DFT results

With HSE06, we obtain for the PdPtLa₂(11-20) surface (space group R-3m) (thickness t = 4.2 Å) a workfunction of 3.20 eV. With r²SCAN, we obtain for the Y₂La₂Ge₂O(100) surface (space group I4/mmm) (thickness t = 11.3 Å) a calculated band-gap energy of 0.00 eV.